1. rock salt PbTe (Fm-3m, no. 225), -0.5% biaxial strain in the (110) plane: GGA-PBE (remark: doubtful) average ε_∞ 27.23, directionally averaged long-wavelength refractive index 5.218 [observed: unstrained PbTe (Fm-3m): electronic permittivity = 32.8 (low temperature), refractive index = 5.5 (at 10600 nm, 298 K)]
2. MgCdSTe (R3m), +1% biaxial strain in the (11-20) plane: GGA-PBE (remark: doubtful) average ε_∞ 6.365, directionally averaged long-wavelength refractive index 2.523
3. GaN2Y (P3m1, no. 156): GGA-PBEsol (remark: doubtful) average ε_∞ 7.362, directionally averaged long-wavelength refractive index 2.713
4. F2Hg (Fm-3m, no. 225), at 5 GPa: GGA-PBEsol (remark: doubtful) average ε_∞ 3.861